[PBEsol on HSE06 geometries] θ-alumina in No. 12, gallium-for-aluminum substitution next to a vacancy on the oxygen sublattice, charge -1, spin 1/2, on the Al site with 4 O at a mean 1.77 Å and the O site with 3 Al at a mean 1.79 Å, about C1 symmetry, nucleus: Al with 5 O at 1.89 to 2.05 Å, with the most spin: net unpaired spin inside the atomic Voronoi polyhedron = 0.243 electrons
[DD-PBE0 on HSE06 geometries] monoclinic HfO2 in P21/c, Al on Hf's site next to Ti on Hf's site, charge 0, spin 1/2, about C1 symmetry, nucleus: Al with 6 O at 1.85 to 2.10 Å, part of the defect, 2.1 Å from the atom with the most spin (remark: a lower, rearranged state exists; the isotropic part lacks core polarization): a_iso(²⁷Al) = -14.9 MHz, b(²⁷Al) = (A∥ − A_iso)/2 = 0.85 MHz
[HSE06] gallium arsenide, tantalum in an interstitial position, charge +1, spin 1, about C3v symmetry, nucleus: Ga with 4 As at 2.44 to 2.45 Å, 4.7 Å from the atom with the most spin, mean of 6 alike (remark: the isotropic part lacks core polarization): ⁶⁹Ga isotropic hyperfine coupling = 20.3 MHz, axial hyperfine coupling constant b of ⁶⁹Ga (with A∥ = a + 2b) = 0.98 MHz
[LAK with a full core hole on r2SCAN geometries] amorphous phase of In-Ga-Zn-O with 2:3:1 cation stoichiometry, O atom (neighbours Ga at 1.81 Å (which has 4 O), In at 2.11 Å (5 O), In at 2.18 Å (5 O)), defect-free, quenched sample 7, 1 eV broadening, energy scale calibrated to ZnO's measured peak (remark: such values missed their lab check; a learned potential made the glass): O K-edge absorption onset at a cross section of 0.25 Mb = 531.96 eV, intensity-weighted mean energy of the O K-edge absorption (528–548 eV) = 538.52 eV, location of the 1st of 3 maxima in the O K-edge absorption cross-section = 533.6 eV, energy of the 2nd of 3 peaks in the O K-edge XANES = 536.4 eV, O K-edge photoabsorption peak location (no. 3 of 3) = 543.5 eV
[PBEsol on HSE06 geometries] SiO₂/4H-SiC stack with (0001) and (000-1) interfaces, O vacancy with added F (charge +1; 0.9 Å into the amorphous SiO2 from the interface at the Si face (0001) of 4H-SiC; nearest its centre are F at 0.0 Å, Si at 1.7 Å and Si at 1.8 Å) in a stack (remark: atoms' shifts narrowly missed their lab check; one small model of the interface): defect-induced initial-state Si 2p binding-energy shift averaged over 2 atoms 3.5 Å from the defect center = 0.45 eV, initial-state shift in the 1s binding energy of one oxygen atom caused by the defect centered 3.5 Å away = 0.45 eV, defect-induced initial-state Si 2p binding-energy shift averaged over 2 atoms 3.6 Å from the defect center = 0.45 eV
[a mean-field microkinetic model on rev-vdW-DF2 (worse than guessing on published processes)] Ni growth on Ni(111) by thermal ALD with alternating pulses of Ni(acac)2 and N₂H₄, doses: 10 Pa for 2 s then 100 Pa for 10 s, with 5 s purges, acac: acetylacetonate (remark: this model missed its lab check; may miss an oxide, with no Hubbard U; the model has no sink for the precursor's carbon, so any that stays limits growth; saturation is unsure, as dense layers rebuild the surface; self-limited growth): net Ni deposition per ALD cycle at 300 °C = 1.6 atoms/nm², net Ni deposition per ALD cycle at 400 °C = 2.0 atoms/nm²
[PBEsol ΔSCF on r2SCAN+rVV10 geometries] AlN(0001) surface with 3/4 of the topmost Al atoms terminated by NH₂ and the remaining 1/4 by NH₃, F atom (in HF; bonded to H; accepting 2 H bonds from N, donating an H bond to N) of reacted ClF3 (split into ClF2 (with no bond to the surface) and F (on H)), coverage 1.00 per nm² (remark: not checked against measurements; the slab has an unscreened polarization field; other products may be lower): F 1s core-electron binding-energy shift relative to molecular ClF₃ in the gas phase, F bound to Cl, mean over 3 atoms = -5.59 eV
[RPBE on r2SCAN geometries] Re on Ta's site in amorphous Ta50N32O18, mean over sites (remark: not checked against measurements; a learned potential made the glass): E_sub (vs. bulk Re and bulk Ta) = 1.24 eV
[HSE06 on r2SCAN geometries] amorphous phase of In-Ga-Zn-O with 2:1:3 cation stoichiometry, Zn atom (bonded to 4 O; 3.93 Å from the defect) at an O vacancy (charge 0; the missing O was bonded to 2 In and 2 Zn; nearest metals Zn at 1.4 Å, In at 1.8 Å, Zn at 1.9 Å, In at 2.5 Å and In at 3.5 Å) (remark: such values missed their lab check; a learned potential made the glass): ⁶⁷Zn NQCC (C_Q) = -24.0 MHz
[optB88-vdW//rev-vdW-DF2] reaction SiI* → I* + Si* on Si/Ti-terminated Ti5Si3(0001) (remark: not checked against measurements; the program warned about an electronic state): energy change of the surface reaction, each species adsorbed on its own = -1.38 eV
[r2SCAN+rVV10] pristine hexagonal-phase La₂O₃(0001) slab after HBr adsorption at 11.6 per nm², 1.20 nm² cell (remark: a rebuilt layer, which a real surface needn't reach): average Bader charge before modification on lifted surface O bonded to 1 added H = -1.40 e, ⟨q_Bader⟩ after modification, lifted surface O bonded to 1 added H = -1.31 e, mean d(O–La) of intact back bonds before modification (lifted surface O bearing 1 added H) = 2.498 Å, final mean length of the O–La back bonds that survive modification, for surface O lifted and bonded to 1 added H = 2.531 Å
[HSE06] GaAlSb₂ in No. 115, platinum-for-gallium substitution, an ordered alloy (remark: spin-orbit coupling matters here, and is left out; less sure for a partly filled d or f shell; a charge may not be stable): (−/2−) charge transition level above the VBM = 0.91 eV, (−/2−) charge transition level below the CBM = 0.19 eV
[HISS] nitrogen on the oxygen site with added fluorine near the interface of a-SiO₂ on a-InGaZnO₄, 3.0 Å into the amorphous InGaZnO4 from interface 1 (remark: one site in one model; a metastable level in HSE06; its depth differs with its charge; the same calculation in HSE06 missed its lab check): defect level (-1/-2) above EV of a-InGaZnO₄ = 2.17 eV
[r2SCAN molecular dynamics] p(2×2) buckled-dimer model of the bare Si₀.₅Ge₀.₅(100) surface, one impact of a neutral 50 eV Ar atom, incident at 30° from the normal, on a line that passes 1.60 Å from Ge 1.5 Å below the top and 0.75 Å from Ge 2.9 Å below the top, slab at 0 K, depths below the host's highest atom, negative above it (remark: one trajectory, not a mean): kinetic energy (KE) of the substrate atoms at a simulation time of 26.8 fs = 1.39 eV, kinetic energy (KE) of the substrate atoms at a simulation time of 31.3 fs = 7.52 eV, kinetic energy (KE) of the substrate atoms at a simulation time of 49 fs = 24.31 eV, kinetic energy (KE) of the substrate atoms at a simulation time of 72 fs = 22.14 eV, kinetic energy (KE) of the substrate atoms at a simulation time of 103.2 fs = 10.00 eV, kinetic energy (KE) of the substrate atoms at a simulation time of 125.8 fs = 5.96 eV
[r²SCAN] dinickel silicide in No. 62, one Cl atom captured by the Ni monovacancy, the lowest of the inequivalent Ni sites, Cl next to 8 Ni, one Si atom moved from its own site to a site of Ni: partial charge on chlorine from Bader analysis = -0.61 e, Cl Bader volume = 13.7 Å3
[transition-state theory with Eckart tunneling on ωB97M-V//ωB97X-D3(BJ)] the gas-phase ligand exchange SiH2(OCH3)2 + BH3 → SiH3OCH3 + BH2OCH3 (remark: not checked against measurements; overstated, as the saddle lies below the reactants): log10 of the ratio of reaction rate to collision rate at 100 °C in the high-pressure limit = -3.8, log10 of the ratio of reaction rate to collision rate at 200 °C in the high-pressure limit = -4.0, log10 of the ratio of reaction rate to collision rate at 300 °C in the high-pressure limit = -4.2, log10 of the ratio of reaction rate to collision rate at 400 °C in the high-pressure limit = -4.2
[HISS + one-dimensional multiphonon theory with HSE06 coupling] cubic scandium oxide in No. 206, nitrogen-for-oxygen substitution, net spin 1 μB at charge +4 and 2 μB at charge +3, in a metastable form at charge +4 (remark: may be a broken-symmetry spin state; one charge is never the lowest (negative U); an unsure charge correction; the carrier changes its orbital on the way; the repulsion is overstated; such values missed their lab check badly, and real capture can be far faster): direct multiphonon hole capture cross-section at room temperature, charge state +3 = 1e-23 cm²
[PBEsol ΔSCF on r2SCAN geometries] monoclinic zirconia in No. 14, iridium-for-zirconium substitution, charge -3, atom: Zr with 7 O at 2.09 to 2.29 Å and 1 Ir at 2.68 Å, 2.7 Å from the defect (remark: such values missed their lab check, which had only other elements): Zr 3d binding energy shift with respect to the pristine bulk = -1.13 eV
[HSE06-D3(BJ)//r2SCAN+rVV10] HfF4(100) with one added HfF4 unit, ligand transfer F* + Hacac → acac* + HF, which hands acac to the added Hf atom (originally bonded to 6 F), 1.52 nm² cell (remark: r2SCAN+rVV10 missed its lab check on barriers; a higher saddle may lie on the way; a lower path may exist): activation energy from the adsorbed state = 1.68 eV, TS energy relative to separated reactants = -0.20 eV, Ea,reverse relative to an intermediate = 1.36 eV
[r²SCAN] amorphous InGaZnO4 of low density (5.53 g/cm³), Ga atom (bonded to 5 O; 2.86 Å from the defect) at interstitial H (charge +1; as a hydroxyl; nearest metals Ga at 2.3 Å, Zn at 2.4 Å, Zn at 2.5 Å, Zn at 2.5 Å and Ga at 2.9 Å) (remark: such values missed their lab check; a learned potential made the glass): ⁷¹Ga quadrupolar coupling constant C_Q = -17.6 MHz, electric field gradient asymmetry parameter = 0.62
[r²SCAN] Si at the Σ5 (310)[001] symmetric tilt grain boundary in bcc W, interstitial, 1.26 solute atoms per nm²: nearest-neighbor Si-W distance (shortest) = 2.39 Å, net atomic charge of the Si solute from Bader analysis = -0.69 e, Δδn (normal expansion, relative to clean GB) = 0.11 Å
[transition-state theory with Eckart tunneling on ωB97M-V//ωB97X-D3(BJ) (ωB97X-V for some structures)] RuO(NH₂)₂F₂ + NH₃ → RuO(NH₂)₃F + HF (gas-phase protonolysis) (remark: this method missed its lab check on rates): log10 of the high-pressure-limit rate constant (cm³ molecule⁻¹ s⁻¹) at 100 °C = -18.4, log10 of the high-pressure-limit rate constant (cm³ molecule⁻¹ s⁻¹) at 200 °C = -17.5, log10 of the high-pressure-limit rate constant (cm³ molecule⁻¹ s⁻¹) at 300 °C = -16.8, log10 of the high-pressure-limit rate constant (cm³ molecule⁻¹ s⁻¹) at 400 °C = -16.3
[binary-encounter-Bethe (BEB) theory on G0W0 levels//ωB97X-D3(BJ)] gaseous GeH2I2, name: diiodogermane (remark: not checked against measurements): position of the maximum in the electron ionisation cross-section = 54 eV
[rev-vdW-DF2] reaction HCOOH* → HCO* + OH* on Rh(111) precovered with 2.5 Me-amd per nm², 1.57 nm² cell, Me-amd: N,N'-dimethylacetamidinate (remark: this method missed its lab check on clean surfaces' barriers; the barrier may be too high, as the path starts above the reactants' lowest state): ETS − EIS, with the adsorbed reactant as initial state = 0.55 eV, Ea of the reverse step, with the products adsorbed apart as the reference = 0.62 eV